When ordered AlAs₀.₅Sb₀.₅ (No. 160) is calculated with PET-MAD-S 1.6 (machine-learned potential) (remark: without LO-TO splitting), the highest phonon wavenumber at q = 0 (without LO–TO splitting) is 368 1/cm.
We ran PET-OMat-S (machine-learned potential) on Sn3CGe2 (P3m1) (remark: without LO-TO splitting) and found that its highest phonon wavenumber at q = 0 (without LO–TO splitting) is 494 1/cm.